compound, symmetry, system, functional, result, expt.
PdFe, No. 221, using the CoFe cell parameters, DFT (PBE), "mean density of states in a window of roughly ±0.2 eV centred on EF 1.267 states/eV per atom; Fermi velocity averaged over the Fermi surface 3.124 10⁵ m/s; spin polarisation near the Fermi level -83.42 %; largest single-site spin moment (m_max) 2.813 μ_B; ħω_p (directional average) 6.960 eV; product of resistivity and electron mean free path, averaged over directions 5.067 10⁻¹⁶ Ω m²", "unstrained PdFe (P4/mmm): ordered moment = 2.9 μB (for Fe, neutron diffraction)"
Pb4C3Ge, No. 215, -, DFT (r2SCAN), mean density of states in a window of roughly ±0.2 eV centred on EF 0.139 states/eV per atom; Hill shear modulus 36.86 GPa; E_VRH 94.33 GPa; stiffness matrix element C11 106.7 GPa; stiffness matrix element C12 53.63 GPa; stiffness matrix element C44 45.91 GPa, -